DFT results

- β-silicon nitride, Ge–vacancy defect pair (Ge(Si)–V(Si)), charge -1, spin 1/2, about C1 symmetry, nucleus: N with 2 Si at 1.63 Å, 3.17 Å from the atom with the most spin: r²SCAN on HSE06 geometries ¹⁴N NQCC 0.76 MHz, net unpaired spin inside the atomic Voronoi polyhedron 0.049 electrons